First-principles data

crystal, space group, case, functional, remark, result
free-standing (-101) slab of monoclinic (P21/c) HfO2 with 8 cation layers, -, "1×2 cell, bare", PBEsol on r²SCAN+rVV10 geometries, not checked against measurements, E_surf (mean of both faces) 1.5 J m⁻²; ΔE_tot w.r.t. the bulk P21/c phase 405.1 meV per cation; absolute value of the vacuum-level discontinuity across the film 0.00 eV
titanium monosilicide (TiSi), Pnma, "(201) face, outer planes as cut: TiSi/Si/Si/TiSi at depths of 0.0/0.6/0.9/1.5 Å, axes: 6.5 × 3.6 × 5.0 Å", RPBE//rev-vdW-DF2, not checked against measurements, E_surf (at mid-range chemical potentials) 2.4 J m⁻²
"cubic ZrO2 (111) slab model (space group P-43m, 5 cation layers, no substrate)", -, "at -3% biaxial strain, bare, held to its symmetry", one-shot HSE06 on r²SCAN+rVV10 orbitals and geometries, not checked against measurements; keeps its phase only while its symmetry is held, "E_surf (mean of both faces, relative to the equally strained crystal) 0.8 J m⁻²; formation energy from unstrained monoclinic (P21/c) bulk 388.3 meV per cation"
zirconium trialuminide (ZrAl3), I4/mmm, "(110) face, outer planes as cut: Al2Zr2/Al4/Al2Zr2/Al4 at depths of 0.0/1.4/2.8/4.3 Å, axes: 4.0 × 4.0 × 17.3 Å", RPBE//rev-vdW-DF2, not checked against measurements, E_surf (at mid-range chemical potentials) 1.9 J m⁻²